DFT results

cubic Mo (molybdenum) (Im-3m), iodine interstitial, iodine in its most stable position, adjacent to 9 Mo, with off-site displacement of host Mo
functional: DFT-r2SCAN
lowest of the three local vibrational mode energies of I (host atoms fixed): 19 meV
second-lowest of the three local vibrational mode energies of I (host atoms fixed): 30 meV
ħω_max of the three I modes (fixed host): 36 meV